Computed values

Q: What does transition-state theory on r²SCAN+rVV10 give for the reaction [C4H12NSi]* + Ru(cymene)(chd) → [C4H12NSi]Ru(cymene)* + chd (Ru(cymene)(chd) = (1,3-cyclohexadiene)(p-cymene)ruthenium) at a full inhibitor layer of bis(dimethylamino)dimethylsilane (bound by SiMe2(NMe2)2 + H* → SiC4H12N* + C2H7N; 0.7 per nm²) on methylated amorphous SiO2 with 2.8 Si-CH3/nm² and 1.4 OH/nm² (model of SiOCH) (lateral cell area 1.45 nm², under 10 Pa of gas) (remark: not checked against measurements; from a constrained structure, not a true saddle; one patch of a glass that a learned potential made; the products lie above the transition state; the slab may have a lower form; the top may be a constrained point on the way into the layer; with estimated vibrations)?
A: The log10(A / s⁻¹) for the reaction from the adsorbed state at 250 °C is 11.9 and the log10 k_fwd (k_fwd in s⁻¹, adsorbed reactant) at 250 °C is -11.2.

Task: estimate the transition-state theory on r²SCAN+rVV10 result for the reaction [C2H5S]* + Hf(NMe2)4 → NMe2* + [C2H5S]Hf(NMe2)3 (Hf(NMe2)4 = tetrakis(dimethylamido)hafnium) at a full inhibitor layer of ethanethiol (bound by EtSH → C2H5S* + ½ H2; 6.1 per nm²), less one molecule per cell, on bare (110) face of tungsten (lateral cell area 1.48 nm², under 10 Pa of gas) (remark: not checked against measurements; from a constrained structure, not a true saddle; with estimated vibrations).
Answer: log10(A / s⁻¹) for the reaction from the adsorbed state at 250 °C 8.5 and log10 k_fwd (k_fwd in s⁻¹, adsorbed reactant) at 250 °C -9.5

Task: estimate the transition-state theory on r²SCAN+rVV10 result for the reaction Ti(NMe2)4 → Ti(NMe2)3* + NMe2* (Ti(NMe2)4 = tetrakis(dimethylamido)titanium) at a full inhibitor layer of (dimethylamino)trimethylsilane (bound by SiMe3(NMe2) → SiC5H14N* + ½ H2; 1.9 per nm²) on bare (0001) face of ruthenium (lateral cell area 1.57 nm², under 10 Pa of gas) (remark: not checked against measurements; from a constrained structure, not a true saddle; the inhibitors move aside, over an unknown barrier; the top may be a constrained point on the way into the layer; with estimated vibrations).
Answer: log10(A / s⁻¹) for the reaction from the adsorbed state at 250 °C 8.5 and log10 k_fwd (k_fwd in s⁻¹, adsorbed reactant) at 250 °C -0.7